Computed values

| Formula | Space group | System | Functional | Remark | Result |
|---|---|---|---|---|---|
| CdCo3O4 | R-3m | - | PBEsol+U | not the ground state | net spin moment 1.1 Bohr magnetons per atom |
| TiPtSi | F-43m | - | DSH | - | computed minimum vertical band gap 2.527 eV |
| NaBaSeF | P4/nmm | - | PBEsol | - | single-crystal elastic constant C13 29.36 GPa; single-crystal elastic constant C33 53.30 GPa; single-crystal elastic constant C44 24.89 GPa; Hill-averaged Poisson ratio 0.275; aggregate compressional wave velocity V_P 3.873 km/s; v_t (polycrystal) 2.159 km/s |
| BeHg3TeS3 | R3m | - | HSE06 | - | computed E_g 1.2 eV |
| NaInGa2S4 | I4/m | - | r2SCAN+rVV10 | - | volume 23 Å³ per atom |
| CrCuTe4 | P2/m | -3% biaxial strain in the (100) plane | HSEsol | - | electronic DOS in a window of about ±0.2 eV centered on the Fermi energy 0.231 states/eV per atom; spin polarization around the Fermi energy 7.40 %; largest local magnetic moment (spin contribution) 3.242 Bohr magnetons; energy difference ΔE with respect to the unstrained lattice 14.50 meV per atom; average in-plane stress (tensile positive) -3.154 GPa |
| MgCdPbZnSe4 | I-4 | +2% uniaxial strain along [110], other dimensions held | r²SCAN | - | static dielectric constant 11 |
| SrCa3Pt | Pm-3m | - | r2SCAN+rVV10 | - | electronic DOS in a window of about ±0.2 eV centered on the Fermi energy 0.646 states/eV per atom |
| Ca2OsO6 | P-3 | - | r2SCAN+D3(BJ) | without LO-TO splitting | top zone-centre optical mode 826 cm⁻¹ |
| SiS2 | P21/c | - | r2SCAN+D3(BJ) | - | Si–neighbour distance averaged over the 4 closest atoms 2.133 Å |
| B3N2P | Imm2 | +1.2% biaxial strain in the (100) plane | HSE06 | - | computed E_g 1.4 eV |
| MoOBr2I2 | C2/m | +1.5% biaxial strain in the (001) plane, other dimensions held | r2SCAN+rVV10 | without LO-TO splitting | top zone-centre optical mode 426 cm⁻¹ |
| Rb2Ca2SbBi | P4mm | +3% uniaxial strain along [100] | r²SCAN | - | volume 43 Å³ per atom |
| Y4HfZrZn6 | C2/m | - | r²SCAN | - | volume 21 Å³ per atom |
| Ta10NiIr | P-1 | - | HSE06 | - | volume 17 Å³ per atom |
| BaAuAl2Ge | I4mm | - | PBEsol | - | bulk elastic modulus 71 GPa |
| Fr2K2OI2 | I4/mmm | - | r2SCAN+D3(BJ)-ATM | - | computed minimum vertical band gap 1.644 eV |
| FrCdICl2 | P4/mmm | - | LDA+SOC | - | directional harmonic mean hole mass ⟨1/m_h*⟩⁻¹ 0.444 m_0; Hill shear modulus 15.44 GPa; aggregate Young's modulus Y (VRH) 40.56 GPa; highest Γ-point phonon frequency of the simulation cell 202.5 cm⁻¹; Hill-averaged Poisson ratio 0.313; aggregate compressional wave velocity V_P 3.163 km/s |
| Ga6AsP2Sb3 | C2/m | - | PET-OMAD-S (machine-learned potential) | - | volume 20 Å³ per atom |
| Na2LiRhH6 | P-3m1 | - | HSE06 | - | wavenumber of the lowest-lying optical phonon at the Brillouin zone centre (negative if imaginary) 119.6 cm⁻¹ |
| Zr3TaN | Pm-3m | on the lattice of Ti3TaN | LDA | - | electronic DOS in a window of about ±0.2 eV centered on the Fermi energy 0.480 states/eV per atom |
| K4Na4SOSe2 | I4mm | - | LAK | - | volume 25 Å³ per atom |
| BiSbS2F2 | Pmn21 | - | HSE06+D3(BJ) | - | computed minimum vertical band gap 2.478 eV |
| Rb2SeBr4 | I4/mmm | +1% biaxial strain in the (110) plane | HSE06 | - | computed E_g 2.9 eV |
| MgHgZnSSe2 | Cc | - | PET-OMat-S+D3(BJ) (machine-learned potential) | - | bulk elastic modulus 55 GPa |
| BaPb2F6 | Immm | at 2.5 GPa | PBEsol | - | wavenumber of the lowest-lying optical phonon at the Brillouin zone centre (negative if imaginary) 55.06 cm⁻¹; one-third of the trace of the high-frequency dielectric tensor 3.084; polarization-averaged long-wavelength refractive index 1.756 |
| Ti2WNi | Immm | - | r²SCAN | - | unit-cell edge length a 4.346 Å; length of lattice vector b 4.347 Å; c-axis lattice parameter 6.145 Å; density 9.678 g/cm³; mean nearest-neighbor separation 2.661 Å; Ni–neighbour distance averaged over the 8 closest atoms 2.661 Å |
| MgNiO2 | I41/amd | - | HSE06 | not the ground state | largest local magnetic moment (spin contribution) 1.748 Bohr magnetons |
| HgCd4SSe4 | R3m | - | r²SCAN | - | directional harmonic mean hole mass ⟨1/m_h*⟩⁻¹ 0.179 m_0 |
| Ac4AsPH4Br2 | C2/m | - | PBEsol | - | enthalpy of formation -1.3 eV atom⁻¹ |
| KAgPo | P4/nmm | - | rSCAN | - | electron band mass 0.08 m_0 |
| Ba4AsTe2I | I4/mmm | - | PBEsol | - | single-crystal elastic constant C13 9.67 GPa; single-crystal elastic constant C33 62.38 GPa; single-crystal elastic constant C44 10.20 GPa; Hill-averaged Poisson ratio 0.268; aggregate compressional wave velocity V_P 3.183 km/s; v_t (polycrystal) 1.793 km/s |